{"compound": "In3ScS6", "space_group": "P21/m", "method": "PET-OMat-S (machine-learned potential)", "B0 [GPa]": 57}
{"compound": "SnTaZrSe6", "space_group": "Cm", "method": "r2SCAN+D3(BJ)", "lattice parameter a [Å]": 19.80, "b-axis length [Å]": 3.686, "lattice constant c [Å]": 6.152, "crystallographic density Dx [g cm⁻³]": 6.395, "⟨dNN⟩ [Å]": 2.629, "cell angle beta (conventional cell) [°]": 90.53}
{"compound": "(010) CuNiZr2 surface", "space_group": "P21/m", "system": "thickness t = 4.1 Å", "method": "mBEEF", "electron work function [eV]": 3.89}
{"compound": "CuPt7", "space_group": "Fm-3m", "system": "Fe_Pt (next to 12 Pt), 1 out of 28", "method": "HSE06", "remark": "doubtful", "M_tot per cell [μ_B]": 10.33}
{"compound": "W3MoSe4Te4", "space_group": "Pm", "system": "Br substituting for Te (site 3 of 4), 12.5% Br", "method": "r2SCAN+D3(BJ)", "lattice parameter a [Å]": 6.073, "b-axis length [Å]": 3.397, "lattice constant c [Å]": 13.86, "average bond length at the dopant site (3 nearest neighbors) [Å]": 2.596, "per-atom volume change ΔV/V0 [%]": -0.962}
{"compound": "Zn9Mg2Ca", "space_group": "C2/m", "system": "neutral V_Mg, 36-atom host supercell", "method": "HISS", "density of states N(E) averaged over approximately EF ± 0.4 eV [states/eV per atom]": 0.228}
{"compound": "LaNbO4", "space_group": "P21", "system": "neutral La vacancy, 24-atom cell", "method": "PBEsol", "M_tot per cell [μ_B]": 3, "largest local spin magnetic moment μ_spin [μ_B]": 0.575}
{"compound": "LaRbS2", "space_group": "R-3m", "system": "neutral V_S, 28-atom supercell, elemental reference states", "method": "PBEsol", "ΔEf [eV]": 4.70}
{"compound": "V2Nb", "space_group": "P63/mmc", "method": "MACE-MPA-0 (machine-learned potential)", "enthalpy of formation [eV per atom]": -0.06}
{"compound": "ordered Zr0.5Ti0.5GeO4", "space_group": "P2", "system": "neutral V_O (next to 2 Ge and 1 Zr), 24-atom host supercell", "method": "LDA", "calculated widest DOS gap near the Fermi level EF [eV]": 1.928, "calculated energy gap between occupied and unoccupied states [eV]": 1.928}
{"compound": "CsO3Br", "space_group": "R3m", "method": "MS1", "calculated E_gap [eV]": 4.91}
{"compound": "Al3CuPt4Sr2", "space_group": "P-4m2", "method": "HSE06", "density of states N(E) averaged over approximately EF ± 0.4 eV [states/eV per atom]": 0.362}
{"compound": "BaSi6", "space_group": "Cmcm", "system": "neutral B_i, 28-atom host supercell", "method": "SOGGA", "density of states N(E) averaged over approximately EF ± 0.4 eV [states/eV per atom]": 0.343}
{"compound": "PdScMg2", "space_group": "Cmcm", "system": "Ti_Sc, 1 out of 6", "method": "PBEsol", "energy of substitution [eV]": 1.14}
{"compound": "IrCa4O6", "space_group": "R-3c", "system": "Ba_Ca (6-fold site), 1 out of 16", "method": "LDA", "remark": "doubtful: it includes the strain energy of another functional's geometry", "energy of substitution [eV]": 2.26}
{"compound": "La2Cu2GeSn", "space_group": "P-6m2", "system": "(11-20) surface, 4.4 Å film", "method": "r2SCAN+SOC", "remark": "doubtful: it includes the strain energy of another functional's geometry", "surface energy γ [J m-2]": 1.14}
{"compound": "SnPb6S3Se4", "space_group": "P1", "system": "neutral V_Pb (site 2 of 6), 28-atom supercell, elemental reference states", "method": "MS-PBEl", "remark": "doubtful: it includes the strain energy of another functional's geometry", "ΔEf [eV]": 1.01}
{"compound": "SnZrTe3S", "system": "2D slab", "method": "HSE12s", "calculated E_gap [eV]": 0.00}
{"compound": "BaLi2P2", "space_group": "Fmmm", "method": "LDA", "calculated E_gap [eV]": 0.00}
{"compound": "(110) FeCo surface", "space_group": "Pm-3m", "system": "thickness t = 7.9 Å", "method": "PBEsol", "magnetic moment [μB per atom]": 2.21}
{"compound": "Sn3Rh4Ca2Sb", "space_group": "C222", "system": "Bi_Sn (4-fold site), 1 out of 9", "method": "r2SCAN", "density of states N(E) averaged over approximately EF ± 0.4 eV [states/eV per atom]": 0.495}
{"compound": "AlPd3Sc2", "space_group": "P-3m1", "method": "r2SCAN", "lattice parameter a [Å]": 4.545, "lattice constant c [Å]": 11.13}
{"compound": "PdNb8", "space_group": "I4/mmm", "system": "neutral V_Nb (14-fold site), 27-atom host supercell", "method": "r2SCAN", "density of states N(E) averaged over approximately EF ± 0.4 eV [states/eV per atom]": 0.916}
{"compound": "Ni2In3", "space_group": "P-3m1", "system": "(11-20) surface, 6.5 Å film", "method": "HISS", "electron work function [eV]": 4.46}